Simulation summary

When Sr2MgMoO6 (space group I4/m) is calculated with r2SCAN, the electron density-of-states effective mass is 2.77 m₀, the electron effective mass in the lightest direction is 0.92 m₀, the m*e along the heaviest axis is 1.63 m₀, the splitting between the lowest and next conduction bands at the conduction band minimum is 1.00 eV, the hole density-of-states effective mass is 8.23 m₀ and the smallest principal effective mass of holes is 1.35 m₀.
When Ba2ZnF6 (space group Fm-3m) is calculated with HSE06, the calculated smallest direct band-gap energy Eg,dir is 7.49 eV, the density is 5.49 g cm⁻³ and the energy relative to the most stable decomposition products is 96 meV per atom.
When CdPbF6 (space group R-3, rhombohedral) is calculated with r2SCAN, the ion-clamped dielectric constant is 2.53, the frequency of the lowest Γ-point optical mode is 93 cm⁻¹ and the highest zone-centre vibrational frequency including the LO shift is 554 cm⁻¹.
When BaCaC2O6 (space group R-3, rhombohedral) is calculated with r2SCAN, the density is 3.48 g cm⁻³, the energy relative to the most stable decomposition products is 18 meV per atom and the energy of cohesion is 6.07 eV/atom. When BaCaC2O6 (alstonite) is measured, the density is 3.67 g/cm³ (calculated from X-ray cell).
We ran r²SCAN with spin-orbit coupling on LuCd2InS4 (space group P-3m1) and found that its VBM spin splitting (r2SCAN) is 0.000 meV, its αR (VBM, r2SCAN) is 0.00 eV Å, its r2SCAN spin splitting at the conduction band minimum is 0.000 meV, its CBM Rashba splitting parameter calculated with r²SCAN is 0.00 eV Å and its valley splitting at the valence band maximum (r2SCAN) is 0.000 meV.
We ran r²SCAN+rVV10 on Re2Y2I (space group R-3m, rhombohedral) and found that its volume per atom is 26.1 Å3/atom.
We ran HSE06 on Pa3NaO8 (space group Cmmm, orthorhombic) and found that its calculated smallest direct band-gap energy Eg,dir is 4.63 eV.
When Zn2CuPd (space group Fm-3m, cubic) is calculated with r2SCAN, the ΔHf is -0.33 eV/atom.
We ran rev-vdW-DF2 on Na2CsBP2 (space group I4/mmm, tetragonal) and found that its magnetic moment per atom is 0.00 Bohr magnetons per atom.
When KH2Cl3 (space group Imm2) (start: r²SCAN) is calculated with G0W0@r²SCAN, the lowest direct Eg^QP (G0W0 from r2SCAN) is 8.91 eV and the energy difference between the lowest direct and fundamental quasiparticle gaps (G₀W₀, r²SCAN starting point) is 0.00 eV.
We ran r2SCAN on RbZrS2 (space group P63/mmc) and found that its transport spin polarization (negative if minority spins dominate) is 0.0 %, its lowest intraband plasma frequency over all polarization directions is 1.09 eV, its maximum plasma frequency over all directions is 4.26 eV, its resistivity–MFP product is 20.9 10⁻¹⁶ Ω m², its ρ0λ along the optimal transport axis is 14.4 10⁻¹⁶ Ω m² and its resistivity scaling figure of merit ρ0 × λ (worst axis) is 209.1 10⁻¹⁶ Ω m².
When SrLi5 (space group P6/mmm, hexagonal) is calculated with PBEsol, the frequency of the lowest Γ-point optical mode is 79 cm⁻¹, the ω_max(Γ) without LO-TO splitting is 351 cm⁻¹ and the frequency of Sr vibrating in phase with its periodic images is 68 cm⁻¹.
We ran r²SCAN+rVV10 on Cs2TeSe2S2 (space group C2/m) and found that its density is 4.39 g cm⁻³ and its energy of cohesion is 3.01 eV/atom.
When LiBF4 (space group Cmcm, orthorhombic) is calculated with r2SCAN, the ion-clamped dielectric constant is 1.82, the lowest optical phonon frequency is 62 cm⁻¹, the highest zone-centre vibrational frequency including the LO shift is 1234 cm⁻¹ and the frequency of Li vibrating in phase with its periodic images is 336 cm⁻¹.
When BiLa (space group Fm-3m, cubic) is calculated with phonons alone in PBEsol, at 300 K, the electron mean free path at 300 K is 27.0 nm.
We ran r²SCAN+rVV10 on Nb2CN (space group R-3m) and found that its density is 7.97 g cm⁻³, its energy relative to the most stable decomposition products is 57 meV per atom, its energy of cohesion is 7.47 eV/atom and its D(EF) is 0.29 per eV per atom.